formula	symmetry	theory	remark	E_form [eV atom⁻¹]	expt.
Al₂Se₃	R3̄m, No. 166	r2SCAN+rVV10	-	-0.9	Al2Se3 (phase not stated): formation enthalpy = -542.7 kJ/mol (298 K)
Ag₂HgSiS₂Se₂	Fmm2, No. 42	LDA	doubtful: it includes the strain energy of another functional's geometry	-0.3	-
CaPbCdO₂ICl	Cm, No. 8	LDA	doubtful: it includes the strain energy of another functional's geometry	-1.8	-
Hf2Pt2GaSb	I-42d	PBEsol	-	-1.0	-
Zn₆S₄SeTe	P3m1, No. 156	WC	doubtful: it includes the strain energy of another functional's geometry	-0.7	-
Ta2W2Mo	I4mm	MS-B86bl	doubtful: it includes the strain energy of another functional's geometry	-0.1	-
Ti2InO	P63/mmc	PBEsol	-	-1.4	-
Au₃SF₂	Immm, No. 71	r2SCAN+D3(BJ)	-	-0.4	-
NaRb₂TlCl₆	R3̄, No. 148	SG4	-	-1.4	-
YTeF	P6̄m2, No. 187	r2SCAN	-	-2.9	-
GeBi₂S₂Te₂	R3m, No. 160	revTPSS	doubtful: it includes the strain energy of another functional's geometry	-0.3	-
InGa₂BAs₄	Cm, No. 8	MS1	-	-0.1	-
Pb4Se5S3	Cm	PET-OMat-S (machine-learned potential)	-	0.0	-
Li₂MoBr₆	R3̄, No. 148	HSE06	doubtful: it includes the strain energy of another functional's geometry	-1.2	-
AgMn₂InTe₄	I4̄2m, No. 121	HSE06	-	-0.6	-
Al2Si2S3O3	P1	SevenNet-0 (machine-learned potential)	-	-1.6	-